At the r²SCAN level, substitutional P on the Ge site paired with substitutional Ga on the Si site in zinc-blende Si$_{0.5}$Ge$_{0.5}$ (an ordered alloy, charge 0, C3v symmetry, local vibrational mode: the 2nd highest of 4, mainly a stretch of Ga-P, in a phonon gap) (remark: its lab check passed, but had no case like this) shows a harmonic wavenumber of 293 cm-1 and a harmonic wavenumber (64-site cell, one k-point) of 296 cm-1.

According to HSE06 on r2SCAN geometries, an In atom (bonded to 6 O at 2.08 to 2.38 Å) in glassy In$_{2}$O$_{3}$ (defect-free, melt-quenched sample 6) (remark: such values missed their lab check, which had only other elements; a learned potential made the glass) has a quadrupole coupling C_Q of ¹¹⁵In of -262 MHz.